First-principles data

Calculations on the (001) surface of Zr8Si [I4/mmm] (6.3 Å film) with r2SCAN meta-GGA yield a γ_surf of 1.60 J m-2. Calculations on the (100) surface of MgNiO3 [Pnma] (10.2 Å film) with AM05 (remark: doubtful: it includes the strain energy of another functional's geometry) yield a γ_surf of 1.53 J m-2. With DFT-LDA, we obtain for the (010) face of Nb5Al [#65] (t_film = 20.4 Å) (remark: doubtful: it includes the strain energy of another functional's geometry) a γ_surf of 2.88 J m-2. With DFT (PBEsol), we obtain for the (110) face of TaPt [#63] (t_film = 10.8 Å) a γ_surf of 2.42 J m-2. Calculations on the (010) face of Pb5STe4 [#12] (t_film = 9.0 Å) with HSE06 hybrid DFT yield a γ_surf of 0.22 J m-2. Calculations on the (101) face of CoPt [#141] (t_film = 10.0 Å) with DFT-LDA (remark: doubtful: it includes the strain energy of another functional's geometry) yield a γ_surf of 3.17 J m-2. Experimentally, Ag (phase not stated) has a mean surface energy of 1.12 J/m² (at melting point). Calculations on the (10-11) surface of 4H-Ag [P63/mmc] (11.4 Å film) with SCC-DFTB (tight binding) yield a γ_surf of 1.16 J m-2. With DFT (PBEsol), we obtain for the (11-20) face of LiBa2CuP2 [#187] (t_film = 6.4 Å) a γ_surf of 0.81 J m-2.